Simulation summary

Task: estimate the B3LYP-D4/C-PCM result for the intermediate in the aqueous oxidation of the Si-Si bond of SiH3-SiH3 (a cluster model of silicon) by H2O2 with NH3 (3 further explicit waters, etchant at 1 mol/L, its parts already together, multistep oxidation; at this point: adduct).
Answer: Si-Si bond distance (bond to the leaving group) 2.360 Å, new-bond length d(Si–O) 2.032 Å and angle between the newly formed bond and the leaving-group bond 84 deg

Q: What does B3LYP-D4/C-PCM give for the first transition state in the aqueous cleavage of the Si-Si bond of Si(OH)-Si at a corner of a ten-atom cage cut from silicon and capped with H, as on a (111) face (a cluster model of silicon) by F⁻ (3 further explicit waters, etchant at 1 mol/L, associative path; at this point: Si-F forms)?
A: The Si-Si bond distance (bond to the leaving group) is 2.352 Å, the imaginary-mode frequency ν_i (magnitude) is 121 1/cm, the forming Si–F bond distance is 2.147 Å and the entering group–reaction centre–leaving group angle is 86 deg.

Task: estimate the B3LYP-D4/C-PCM result for the second transition state in the aqueous oxidation of the Si-Si bond of SiH(SiH3)2-SiH3 (a cluster model of silicon) by H2O2 with NH3 (3 further explicit waters, etchant at 1 mol/L, its parts already together, multistep oxidation; at this point: Si-O forms, Si-Si breaks, O-O breaks and H transfer).
Answer: Si-Si bond distance (bond to the leaving group) 2.494 Å, imaginary-mode frequency ν_i (magnitude) 530 1/cm, forming Si–O bond distance 2.533 Å and entering group–reaction centre–leaving group angle 41 deg

Q: What does B3LYP-D4/C-PCM give for the third transition state in the aqueous cleavage of the Si-Si bond of Si(SiH3)2(OH)-SiH3 (a cluster model of silicon) by water (6 further explicit waters, in pure water, associative path; at this point: H transfer)?
A: The Si-Si bond distance (bond to the leaving group) is 4.058 Å and the imaginary-mode frequency ν_i (magnitude) is 958 1/cm.